r2SCAN+rVV10 gives monoclinic P21/c Hf₀.₅Zr₀.₅O₂ doped with 12.5% Ce on the cation sites (clamped to the polar phase's (001) plane at +2% biaxial strain, in its own lowest orientation, one quasi-random Hf14Zr14Ce4O64 cell) an average in-plane stress (positive = tensile, negative = compressive) of 0.4 GPa.